First-principles data

[PET-OMAD-S (machine-learned potential)] ordered In0.5Al0.25Ga0.25Sb0.5As0.5 (Pm), superlattice with 1/1 periodicity: polycrystalline shear modulus in the Voigt-Reuss-Hill approximation = 25.06 GPa, polycrystalline Young's modulus (Hill) = 64.66 GPa
[MACE-MPA-0 (machine-learned potential)] PbZrBa2O6 (P4/mmm), superlattice with 1/1 periodicity: polycrystalline shear modulus in the Voigt-Reuss-Hill approximation = 64.83 GPa, polycrystalline Young's modulus (Hill) = 164.6 GPa, ν_VRH = 0.270, polycrystalline longitudinal elastic wave velocity vl = 5.428 km s⁻¹, polycrystalline shear wave velocity = 3.048 km s⁻¹, θD from elastic constants = 401.4 K
[PET-OMat-S (machine-learned potential)] ordered Mo0.5W0.5N (P-3m1), superlattice with 1/1 periodicity: polycrystalline shear modulus in the Voigt-Reuss-Hill approximation = 222.2 GPa, polycrystalline Young's modulus (Hill) = 550.3 GPa, highest Γ-point phonon frequency of the simulation cell = 567.7 cm-1
[PET-OMAD-S (machine-learned potential)] HgPtMgSi (P63mc): polycrystalline shear modulus in the Voigt-Reuss-Hill approximation = 42.71 GPa, polycrystalline Young's modulus (Hill) = 113.2 GPa, elastic constant C11 = 194.7 GPa, elastic constant C12 = 111.4 GPa, elastic constant C13 = 62.17 GPa, elastic constant C33 = 141.0 GPa
[MACE-MPA-0 (machine-learned potential)] Sn2Si2CGe3 (Pmm2): polycrystalline shear modulus in the Voigt-Reuss-Hill approximation = 17.04 GPa, polycrystalline Young's modulus (Hill) = 46.53 GPa, ν_VRH = 0.365, Vickers hardness (empirical model) = 2.574 GPa, polycrystalline longitudinal elastic wave velocity vl = 3.991 km s⁻¹, polycrystalline shear wave velocity = 1.840 km s⁻¹
[PET-OMat-S (machine-learned potential)] Zn2Cu2YCeP4 (Pm), superlattice with 1/1 periodicity: polycrystalline shear modulus in the Voigt-Reuss-Hill approximation = 39.59 GPa, polycrystalline Young's modulus (Hill) = 102.7 GPa, ν_VRH = 0.297, polycrystalline longitudinal elastic wave velocity vl = 4.963 km s⁻¹, polycrystalline shear wave velocity = 2.667 km s⁻¹, θD from elastic constants = 336.9 K
[PET-OMat-S (machine-learned potential)] CrAlTa2Ti4C4 (P-3m1), superlattice with 2/2 periodicity: polycrystalline shear modulus in the Voigt-Reuss-Hill approximation = 114.6 GPa, polycrystalline Young's modulus (Hill) = 288.6 GPa